precursor complex for the gas-phase SiH2I2 + SiHCl → SiH2ClSiHI2 insertion, singlet state
functional: r2SCAN-D4//ωB97X-D3(BJ)
remark: not checked against measurements
enthalpy at 298 K with respect to the infinitely separated reactants: -35.4 kJ/mol